DFT results

| formula | symmetry | system | functional | remark | result |
|---|---|---|---|---|---|
| AuH | P63mc | - | vdW-DF | doubtful; without LO-TO splitting | highest zone-center phonon frequency 759 cm⁻¹ |
| Sn2SSe | R-3m | R-3m order with 38% unlike pairs | PBE | - | volume 27 Å³ per atom |
| Cd5Se2Te3 | I-4m2 | at 4 GPa | PBEsol | - | volume 30 Å³ per atom |
| Pd2LaAs2 | I4/mmm | -2% biaxial strain in the (001) plane | PBE | - | lowest optical phonon at the zone centre (negative if imaginary) 60.97 cm⁻¹ |
| Ni8GeSi3 | Pm | -3.6% uniaxial strain along [001], other dimensions held | PBE | - | computed band gap 0.0 eV |
| InCd | Pm-3m | - | PBE | - | density of states at the Fermi level 0.473 states/eV per atom; mean Fermi velocity 13.38 10⁵ m/s; energy relative to the Cmmm structure 21.94 meV/atom |
| Fe2BiLaO6 | R3 | -0.8% biaxial strain in the (0001) plane | r2SCAN | - | largest spin moment on one atom 3.919 μB; energy relative to the unstrained cell 1.708 meV/atom; mean in-plane stress, positive in tension -2.773 GPa |
| CuAl | Pmmn | +1.2% biaxial strain in the (010) plane | EAM (force field) | doubtful: it relaxed to a cell whose proportions differ from the given one's by over 8% | lowest optical phonon at the zone centre (negative if imaginary) 94.93 cm⁻¹ |